Calculations on YSc2InP in P4/mmm with SevenNet-0 (machine-learned potential) yield a bulk elastic modulus of 72 GPa. Calculations on TiW6Al in P4/mmm with MACE-MPA-0 (machine-learned potential) yield a bulk elastic modulus of 272 GPa. With DFT-HSE06, we obtain for TiNb4Mo in F-43m a bulk elastic modulus of 181 GPa. Calculations on Ni4Au3In3 in P2/m with MACE-MPA-0 (machine-learned potential) yield a bulk elastic modulus of 101 GPa. Calculations on Sc2AgCu2 in I4/mmm with DFT-r2SCAN yield a bulk elastic modulus of 100 GPa. With SevenNet-l3i5 (machine-learned potential), we obtain for MnGaAl in P4_2/mmc a bulk elastic modulus of 102 GPa. Calculations on TiTa2Al2 in P4/mbm (fixed TiMo2Al2 cell) with SevenNet-l3i5 (machine-learned potential) (remark: doubtful: it relaxed to a cell whose proportions differ from the given one's by over 8%) yield a bulk elastic modulus of 202 GPa. Calculations on LuNbS4 in C2/c with SevenNet-0 (machine-learned potential) yield a bulk elastic modulus of 52 GPa. With DFT-r2SCAN, we obtain for CaCu in Pm-3m (fixed CaZn cell) a bulk elastic modulus of 27 GPa. With PET-OMat-S (machine-learned potential), we obtain for Mn3FePt4 in P2/m a bulk elastic modulus of 163 GPa. With PET-OMAD-S (machine-learned potential), we obtain for Cd4HgSe2Te3 in R3m a bulk elastic modulus of 44 GPa. With PET-OMat-S (machine-learned potential), we obtain for Cr3Ni5 in Cmmm a bulk elastic modulus of 164 GPa.